We ran DFT-r2SCAN on an As dangling bond (backed by one As, one Ga and one In) with O in place of the As near the interface of Al2O3 on As-terminated In0.5Ga0.5As(001) (in the In0.5Ga0.5As, 0.9 Å away from interface 1 with Al2O3, top (001) face, arsenic termination) (remark: one site in one model; shallow levels aren't counted; includes a wider rearrangement of the stack) and found that its thermodynamically stable charge state for all Fermi levels in the In0.5Ga0.5As gap is -2 e.